Computed values

formula  space group  theory  remark  calculated band gap [eV]  measured
orthorhombic Hg2 Mg1 S5 Zn2  C2221  GGA-PBEsol  -  0.75  -
triclinic Se1 Te1  P1  revPBE0  doubtful: the step to a band edge, which was taken from another method's bands, may not hold here  1.82  Se0.5Te0.5 (alloy, P3121): optical gap 0.75 eV (approximate, nominal composition, optical absorption)